First-principles data

gaseous TiMe⁻, anion of: methyltitanium | ωB97M-V//ωB97X-D3(BJ) | ground-state spin multiplicity: 3
gaseous MnMe(CO)3⁺, cation of: tricarbonyl(methyl)manganese | ωB97M-V//ωB97X-D3(BJ) (remark: a ground state's spin is unsure) | ground-state spin multiplicity: 6
gaseous ZrBr, name: zirconium monobromide | ωB97M-V//ωB97X-D3(BJ) (remark: a ground state's spin is unsure) | ground-state spin multiplicity: 4
gaseous RuCl4, name: ruthenium tetrachloride | ωB97M-V//ωB97X-D3(BJ) (remark: a ground state's spin is unsure) | ground-state spin multiplicity: 1
gaseous OsCl3⁺, cation of: osmium trichloride | ωB97M-V//ωB97X-D3(BJ) | ground-state spin multiplicity: 3
gaseous Mo(OMe)3⁻, anion of: trimethoxomolybdenum | ωB97M-V//ωB97X-D3(BJ) | ground-state spin multiplicity: 3
gaseous MoCp2Cl⁻, anion of: chlorobis(cyclopentadienyl)molybdenum | ωB97M-V//ωB97X-D3(BJ) | ground-state spin multiplicity: 1
gaseous Co(EtCp)H⁺, rearranged, cation of: (ethylcyclopentadienyl)hydridocobalt | ωB97M-V//ωB97X-D3(BJ) | ground-state spin multiplicity: 3
gaseous W(C6H6)(CO)2⁺, cation of: (benzene)dicarbonyltungsten | ωB97M-V//ωB97X-D3(BJ) | ground-state spin multiplicity: 2
gaseous Si(CH3)3(OCH2) | ωB97M-V//ωB97X-D3(BJ) | ground-state spin multiplicity: 2
gaseous Mo(CO)2(CNMe), name: dicarbonyl(methyl isocyanide)molybdenum | ωB97M-V//ωB97X-D3(BJ) | ground-state spin multiplicity: 1
gaseous IrH2F⁻, anion of: fluorodihydridoiridium | ωB97M-V//ωB97X-D3(BJ) | ground-state spin multiplicity: 2